Calculated properties

Crystal  Space group  Case  Theory  Remark  Result
monoclinic hafnium dioxide  -  Zr atom occupying a Hf lattice site paired with a missing O atom, on O bonded to 3 Hf at 2.08 Å on average, magnetization 1 μB per cell at charge +1 and 0 μB per cell at charge 0, not the lowest-energy form at charge 0  HISS  the host also self-traps holes; such values missed their lab check  luminescence band width at 0 K for capture of a hole by the defect with charge 0 0.50 eV
diamond cubic Si  Fd-3m  interstitial vanadium (V, which isn't a vacancy), net spin 3 μB at charge +2 and 4 μB at charge +1  HISS  this level is far from its measurements; such values missed their lab check  emission bandwidth at 0 K for electron capture by a center of charge +2 0.06 eV; luminescence band width at 0 K for capture of a hole by the defect with charge +1 0.06 eV
beta-silicon nitride  -  Ti interstitial, total magnetic moment 2 μB for q = +2 and 3 μB for q = +1  r2SCAN  such values missed their lab check  emission bandwidth at 0 K for electron capture by a center of charge +2 0.51 eV; luminescence band width at 0 K for capture of a hole by the defect with charge +1 0.52 eV
4H-silicon carbide  P63mc, hexagonal  Rh atom occupying a Si lattice site, Si_h site, net magnetic moment 1 μB when the charge is 0 and 2 μB when it is -1  r2SCAN  such values missed their lab check  emission bandwidth at 0 K for electron capture by a center of charge 0 0.35 eV; luminescence band width at 0 K for capture of a hole by the defect with charge -1 0.35 eV
wurtzite GaN  P63mc  As on N's site next to interstitial H, net spin 1 μB at charge 0 and 0 μB at charge -1, in a metastable form at charge 0  HSE06  one charge is never the lowest (negative U); such values missed their lab check  luminescence band width at 0 K for capture of a hole by the defect with charge -1 0.34 eV
alpha-quartz silicon dioxide  -  native Si interstitial, total magnetic moment 1 μB for q = +3 and 0 μB for q = +2  r2SCAN  one charge is never the lowest (negative U); an unsure charge correction; such values missed their lab check  emission bandwidth at 0 K for electron capture by a center of charge +3 0.66 eV